{"compound": "PdK2Cl4", "space_group": "P4/mmm", "system": "neutral chlorine-site vacancy, 28-atom host supercell", "method": "WC", "net spin moment of the cell [μB]": 1, "largest spin moment on one atom [μB]": 0.644}
{"compound": "Al2GaBN4", "space_group": "Pm", "system": "neutral boron-site vacancy, 32-atom host supercell", "method": "r2SCAN+rVV10", "net spin moment of the cell [μB]": 0.999, "largest spin moment on one atom [μB]": 0.276}
{"compound": "α-BeI2", "space_group": "Ibam", "system": "B substituting for Be, 25% B", "method": "DFT-HSE06", "remark": "doubtful", "net spin moment of the cell [μB]": 0.250, "largest spin moment on one atom [μB]": 0.068}
{"compound": "BN", "space_group": "P-6m2", "system": "carbon-for-nitrogen substitution (site 2 of 2), 1-in-18 replacement", "method": "rev-vdW-DF2", "net spin moment of the cell [μB]": 0.999, "largest spin moment on one atom [μB]": 0.277}
{"compound": "Sn4S5Se3", "space_group": "P1", "system": "antimony-for-selenium substitution (site 1 of 3), 1-in-6 replacement", "method": "rev-vdW-DF2", "remark": "doubtful", "net spin moment of the cell [μB]": 0.223, "largest spin moment on one atom [μB]": 0.058}
{"compound": "Al2Co3GeO8", "space_group": "Imm2", "system": "neutral oxygen-site vacancy (next to 2 Al and 2 Co), 28-atom host supercell", "method": "DFT-r2SCAN", "net spin moment of the cell [μB]": 5.978, "largest spin moment on one atom [μB]": 2.496}
{"compound": "Sc4YN5", "space_group": "R-3m", "system": "neutral scandium-site vacancy (site 2 of 2), 30-atom host supercell", "method": "vdW-DF2", "remark": "doubtful: the moment doesn't fit the electron count, so bands are partly filled on this k-mesh", "net spin moment of the cell [μB]": 1.86, "largest spin moment on one atom [μB]": 0.259}
{"compound": "LiH", "space_group": "R-3m", "system": "neutral hydrogen-site vacancy, -2.4% biaxial strain in the (111) plane, 54-atom supercell", "method": "PBE+D3(BJ)", "net spin moment of the cell [μB]": 1, "largest spin moment on one atom [μB]": 0.033}
{"compound": "Li2PNO6", "space_group": "R32", "system": "manganese-for-lithium substitution, 1-in-8 replacement", "method": "DFT-r2SCAN", "net spin moment of the cell [μB]": 4.004, "largest spin moment on one atom [μB]": 4.202}
{"compound": "AlGaP2", "space_group": "R3m", "system": "cadmium-for-aluminum substitution (site 2 of 2), 1-in-8 replacement", "method": "DFT-HSE06", "remark": "doubtful", "net spin moment of the cell [μB]": 0.000, "largest spin moment on one atom [μB]": 0.000}
{"compound": "Al2GaInN4", "space_group": "P-42m", "system": "neutral interstitial nitrogen, 32-atom host supercell", "method": "WC", "net spin moment of the cell [μB]": 1, "largest spin moment on one atom [μB]": 0.186}
{"compound": "TiSiO4", "space_group": "C2/m", "system": "neutral titanium-site vacancy, 36-atom host supercell", "method": "DFT-r2SCAN", "net spin moment of the cell [μB]": 2, "largest spin moment on one atom [μB]": 0.859}
{"compound": "Ga3In2P5", "space_group": "Cm", "system": "lead-for-gallium substitution (site 3 of 3), dopant: Pb, 11.1%", "method": "DFT-PBEsol", "remark": "doubtful", "net spin moment of the cell [μB]": 0.232, "largest spin moment on one atom [μB]": 0.022}
{"compound": "HfTi3O8", "space_group": "Cmmm", "system": "Nb substituting for Ti (site 1 of 2), 1 in 6", "method": "DFT-r2SCAN", "net spin moment of the cell [μB]": 1, "largest spin moment on one atom [μB]": 0.173}
{"compound": "Li2MnSiO4", "space_group": "Fmm2", "system": "neutral Si-on-Mn antisite, 32-atom cell", "method": "rSCAN", "net spin moment of the cell [μB]": 5, "largest spin moment on one atom [μB]": 4.465}
{"compound": "Sc2In3AlN6", "space_group": "Pm", "system": "neutral Sc vacancy (site 1 of 2), 24-atom cell", "method": "DFT-PBEsol", "remark": "doubtful: the moment doesn't fit the electron count, so bands are partly filled on this k-mesh", "net spin moment of the cell [μB]": 1.683, "largest spin moment on one atom [μB]": 0.234}
{"compound": "Cd3Se2Te", "space_group": "P3m1", "system": "bismuth-for-tellurium substitution, 1-in-4 replacement", "method": "DFT-PBE", "remark": "doubtful: the moment doesn't fit the electron count, so bands are partly filled on this k-mesh", "net spin moment of the cell [μB]": 0.667, "largest spin moment on one atom [μB]": 0.186}
{"compound": "pyrochlore La2Ti2O7", "space_group": "Fd-3m", "system": "neutral Li interstitial, 44-atom cell", "method": "DFT-r2SCAN", "net spin moment of the cell [μB]": 1, "largest spin moment on one atom [μB]": 0.382}
{"compound": "2H-NbLiS2", "space_group": "P63/mmc", "system": "neutral niobium-site vacancy, 32-atom host supercell", "method": "DFT (LDA)", "remark": "doubtful", "net spin moment of the cell [μB]": 0.124, "largest spin moment on one atom [μB]": 0.021}
{"compound": "alpha-PbO2-type GeO2", "system": "neutral germanium-site vacancy, 24-atom host supercell", "method": "DFT-PBEsol", "net spin moment of the cell [μB]": 4, "largest spin moment on one atom [μB]": 0.495}
{"compound": "Zn5CdS3Se3", "space_group": "P3m1", "system": "neutral zinc-site vacancy (site 3 of 5), 36-atom host supercell", "method": "DFT-PBEsol", "net spin moment of the cell [μB]": 0.100, "largest spin moment on one atom [μB]": 0.020}
{"compound": "wurtzite AlN", "space_group": "P63mc", "system": "carbon-for-nitrogen substitution, 1-in-18 replacement", "method": "DFT-PBE", "net spin moment of the cell [μB]": 1, "largest spin moment on one atom [μB]": 0.175}
{"compound": "zinc-blende SiC", "system": "indium-for-silicon substitution, 1-in-27 replacement", "method": "r2SCAN+D3(BJ)-ATM", "remark": "doubtful", "net spin moment of the cell [μB]": 1}
{"compound": "MgAl2O4", "space_group": "R3m", "system": "Hg substituting for Al (4-fold site), 1 in 8", "method": "DFT-PBEsol", "net spin moment of the cell [μB]": 0.998, "largest spin moment on one atom [μB]": 0.219}
{"compound": "GaNO4", "space_group": "I-4", "system": "germanium-for-gallium substitution, 1-in-4 replacement", "method": "PBE+D3(BJ)", "net spin moment of the cell [μB]": 1, "largest spin moment on one atom [μB]": 0.469}
{"compound": "MoO3-II", "space_group": "P21/m", "system": "phosphorus-for-oxygen substitution (site 2 of 3), 1-in-24 replacement", "method": "DFT-r2SCAN", "remark": "doubtful: the moment doesn't fit the electron count, so bands are partly filled on this k-mesh", "net spin moment of the cell [μB]": 0.778, "largest spin moment on one atom [μB]": 0.074}
{"compound": "ZrBaO3", "space_group": "I4/mcm", "system": "fluorine-for-oxygen substitution (site 1 of 2), 1-in-18 replacement", "method": "DFT-PBE", "remark": "doubtful", "net spin moment of the cell [μB]": 0.234, "largest spin moment on one atom [μB]": 0.030}
{"compound": "Bi2MnTe4", "system": "tin-for-bismuth substitution in a sheet, dopant: Sn, 25%", "method": "LAK", "remark": "doubtful: the moment doesn't fit the electron count, so bands are partly filled on this k-mesh", "net spin moment of the cell [μB]": 9.227, "largest spin moment on one atom [μB]": 4.360}
{"compound": "SnBi2NiO6", "space_group": "R3", "system": "neutral bismuth-site vacancy (site 2 of 2), 30-atom host supercell", "method": "DFT-PBEsol", "remark": "doubtful", "net spin moment of the cell [μB]": 2.997}
{"compound": "ZnPt3O6", "space_group": "Cmmm", "system": "neutral hydrogen interstitial, 30-atom host supercell", "method": "DFT-PBEsol", "remark": "doubtful: the moment doesn't fit the electron count, so bands are partly filled on this k-mesh", "net spin moment of the cell [μB]": 0.775, "largest spin moment on one atom [μB]": 0.049}
{"compound": "WCaBa2O6", "space_group": "I4/m", "system": "neutral calcium-site vacancy, 40-atom host supercell", "method": "DFT-PBE", "net spin moment of the cell [μB]": 2, "largest spin moment on one atom [μB]": 0.117}
{"compound": "GaIn3Se3S", "space_group": "P3m1", "system": "neutral indium-site vacancy (site 1 of 3), 32-atom host supercell", "method": "PBE+D3(BJ)", "remark": "doubtful: the moment doesn't fit the electron count, so bands are partly filled on this k-mesh", "net spin moment of the cell [μB]": 0.555, "largest spin moment on one atom [μB]": 0.034}